First-principles data

a-SiO$_{2}$ slab with 4.1 surface OH per nm², reaction O-H* + Mo(C6H6)2 → O-Mo(C6H6)(C6H6·H)* at a full inhibitor layer of (dimethylamino)trimethylsilane (bound by SiMe3(NMe2) + H* → SiC3H9* + C2H7N; 2.8 per nm²), less one molecule per cell,, 1.45 nm² periodic slab, gas held at 10 Pa by transition-state theory on r²SCAN+rVV10 (remark: not checked against measurements; one patch of a glass that a learned potential made; the slab has a lower form; with estimated vibrations) → Arrhenius activation energy for reaction from the adsorbed state (250 °C) 2.06 eV, log₁₀ of the Arrhenius prefactor for the surface reaction starting from the adsorbed state, in s⁻¹, at 250 °C 12.0, log10 of the forward rate constant from the adsorbed state (s⁻¹) at 250 °C -7.9, log10 of the back-reaction rate constant in s⁻¹ at 250 °C 0.7
bare W(110), reaction Hf(NMe2)4 → C8H23HfN4* + H* (by C-H scission; Hf(NMe2)4 = tetrakis(dimethylamido)hafnium) at a full inhibitor layer of ethanethiol (bound by EtSH → C2H5S* + ½ H2; 6.1 per nm²), 1.48 nm² cell, gas at 10 Pa by transition-state theory on optB88-vdW//r²SCAN+rVV10 (remark: not checked against measurements; the inhibitors move aside, over an unknown barrier; with estimated vibrations) → Arrhenius activation energy for reaction from the adsorbed state (250 °C) 2.36 eV, log10 of the forward rate constant from the adsorbed state (s⁻¹) at 250 °C -14.2, log10 of the reactive sticking coefficient at 250 °C -27.6